Computed values

iridium (Ir) in Fm$\bar{3}$m, #225, large 1-ML-high island on the (100)-oriented surface, unreconstructed surface, 2D Wulff shape from step edges parallel to [010] and [011], T = 0 K by LDA on rescaled PBEsol geometries (remark: the same calculation in r2SCAN+rVV10 missed its lab check; not converged with the slab's thickness or the k-mesh) => island width ratio w$_{max}$/w$_{min}$ 1.41, fraction of the island perimeter made up of steps along [010] 0.0 %, fraction of the island perimeter made up of steps along [011] 100 %
RuAl in Pm-3m, large monolayer island on the Al-ended (100) surface, unreconstructed, Wulff shape at 0 K from the step along [010] and the step along [011] by LDA on rescaled PBEsol geometries (remark: the same calculation in r2SCAN+rVV10 missed its lab check) => island width ratio w$_{max}$/w$_{min}$ 1.10, fraction of the island perimeter made up of steps along [010] 46 %, fraction of the island perimeter made up of steps along [011] 54 %
aluminum (Al) in Fm$\bar{3}$m, #225, large 1-ML-high island on the (100)-oriented surface, unreconstructed surface, 2D Wulff shape from step edges parallel to [010] and [011], T = 0 K by PBEsol (remark: the same calculation in r2SCAN+rVV10 missed its lab check; not converged with the slab's thickness or the k-mesh) => island width ratio w$_{max}$/w$_{min}$ 1.37, fraction of the island perimeter made up of steps along [010] 4 %, fraction of the island perimeter made up of steps along [011] 96 %
tungsten (W) in Im$\bar{3}$m, #229, large 1-ML-high island on the (110)-oriented surface, unreconstructed surface, 2D Wulff shape from step edges parallel to [1$\bar{1}$0], [1$\bar{1}$1] and [001], T = 0 K by RPBE on rescaled PBEsol geometries (remark: the same calculation in r2SCAN+rVV10 missed its lab check) => island width ratio w$_{max}$/w$_{min}$ 1.50, fraction of the island perimeter made up of steps along [1$\bar{1}$0] 5 %, fraction of the island perimeter made up of steps along [1$\bar{1}$1] 86 %, fraction of the island perimeter made up of steps along [001] 9 %